Computed values

Compound  Space group  System  Method  Remark  Result
AuSnSb  Pbca  -  rMS-RPBEl  doubtful: it includes the strain energy of another functional's geometry  formation energy -0.20 eV per atom
Sn2SiGe3  Pmm2  N_{Ge} center (next to 2 Ge and 2 Si), substituted fraction x = 1/12  PBEsol  -  density of states within about 0.4 eV of the Fermi level 0.226 states/eV per atom
Ga3Se2S  P3m1  Te substituting for Se (site 4 of 4), 1 in 12  r²SCAN+rVV10  -  calculated widest gap near the Fermi level 1.341 eV; calculated gap between filled and empty levels 1.341 eV
CsIF6(11-20) surface  R-3  4.1-Å-thick slab  r2SCAN  -  electron affinity 3.29 eV